Calculated properties

Within r2SCAN+rVV10 with HSE06 band edges, a cadmium selenide (112̄0) [P6₃mc]/CsAuCl₃ (001) [I4/mmm] stack is found to have a valence-band offset (CdSe minus CsAuCl₃) of -0.07 eV and a conduction-band offset (CdSe minus CsAuCl₃) of 0.55 eV.
Within r2SCAN+rVV10 with HSE06 band edges, an Ag₂SiS₃ (101̄) [P2₁/c]/boron nitride (0001) [P6₃/mmc] stack is found to have a valence-band offset (Ag₂SiS₃ minus BN) of 0.47 eV and a conduction-band offset (Ag₂SiS₃ minus BN) of -2.54 eV.
Within r2SCAN+rVV10 with HSE06 band edges, a hafnium oxide (110) [Fm3̄m]/aluminum phosphate (101̄0) [P3₁21] stack is found to have a valence-band offset (HfO₂ minus AlPO₄) of 1.93 eV and a conduction-band offset (HfO₂ minus AlPO₄) of -0.48 eV.
Within r2SCAN+rVV10 with HSE06 band edges, C2/c Y2GeO5(20-1) on Pm-3m LaAlO3(110) is found to have a valence-band offset (Y₂GeO₅ minus LaAlO₃) of 0.10 eV and a conduction-band offset (Y₂GeO₅ minus LaAlO₃) of 1.09 eV.
Within r2SCAN+rVV10 with HSE06 band edges, P21/m V2O5(001) on I4/mmm Ba2PbO4(112) is found to have a valence-band offset (V₂O₅ minus Ba₂PbO₄) of -1.80 eV and a conduction-band offset (V₂O₅ minus Ba₂PbO₄) of -1.38 eV.
Within r2SCAN+rVV10, a silver aluminum telluride (101) [I4̄2d]/silver gallium telluride (101) [I4̄2d] stack, coincidence cell 2 (remark: not checked against measurements) is found to have a valence-band offset (AgAlTe₂ minus AgGaTe₂) of -0.23 eV and a conduction-band offset (AgAlTe₂ minus AgGaTe₂) of 0.74 eV.
Within r2SCAN+rVV10 with HSE06 band edges, a magnesium germanium arsenide (110) [I4̄2d]/copper indium diselenide (110) [I4̄2d] stack (remark: not checked against measurements) is found to have a valence-band offset (MgGeAs₂ minus CuInSe₂) of 0.07 eV and a conduction-band offset (MgGeAs₂ minus CuInSe₂) of 0.84 eV.
F-43m CdSe(110) on R-3m BaGeF6(01-12) was studied in r2SCAN+rVV10 with HSE06 band edges, where its valence-band offset (CdSe minus BaGeF₆) equals 4.82 eV and its conduction-band offset (CdSe minus BaGeF₆) equals -2.35 eV.
a HgCdO₂ (100) [C2/m]/boron arsenide (110) [F4̄3m] stack was studied in r2SCAN+rVV10 with HSE06 band edges, where its valence-band offset (HgCdO₂ minus BAs) equals -1.14 eV and its conduction-band offset (HgCdO₂ minus BAs) equals -1.04 eV.
a zinc sulfide (110) [F4̄3m]/copper aluminum disulfide (110) [I4̄2d] stack was studied in r2SCAN+rVV10 with HSE06 band edges, where its valence-band offset (ZnS minus CuAlS₂) equals -0.65 eV.
Within r2SCAN+rVV10 with HSE06 band edges, a barium triselenide (001) [P4̄2₁m]/cesium hydride (100) [Fm3̄m] stack is found to have a valence-band offset (BaSe₃ minus CsH) of -0.76 eV and a conduction-band offset (BaSe₃ minus CsH) of -2.12 eV.
a dicalcium silicate (100) [Pnma]/silica (100) [P4₁2₁2] stack was studied in r2SCAN+rVV10 with HSE06 band edges, where its valence-band offset (Ca₂SiO₄ minus SiO₂) equals 1.26 eV and its conduction-band offset (Ca₂SiO₄ minus SiO₂) equals -0.37 eV.
Within r2SCAN+rVV10 with HSE06 band edges, a Sr₄As₂O (101) [I4/mmm]/lanthanum fluoride selenide (0001) [P6₃/mmc] stack is found to have a valence-band offset (Sr₄As₂O minus LaSeF) of 1.68 eV and a conduction-band offset (Sr₄As₂O minus LaSeF) of 0.98 eV.
a sodium sulfide (111) [Fm3̄m]/Fe₃Al₂Si₃ (001) [P1̄] stack was studied in r2SCAN+rVV10 with HSE06 band edges, where its valence-band offset (Na₂S minus Fe₃Al₂Si₃) equals -3.17 eV and its conduction-band offset (Na₂S minus Fe₃Al₂Si₃) equals -0.59 eV.
a zinc tin antimonide (100) [I4̄2d]/cadmium telluride (100) [F4̄3m] stack, coincidence cell 2 was studied in r2SCAN+rVV10 with dielectric-dependent hybrid r2SCAN band edges (remark: not checked against measurements), where its valence-band offset (ZnSnSb₂ minus CdTe) equals 1.18 eV and its conduction-band offset (ZnSnSb₂ minus CdTe) equals -0.11 eV.
Within r2SCAN+rVV10 with HSE06 band edges, a zirconium silicate (100) [I4₁/amd]/bismuth oxyselenide (101) [I4/mmm] stack is found to have a valence-band offset (ZrSiO₄ minus Bi₂O₂Se) of -4.36 eV.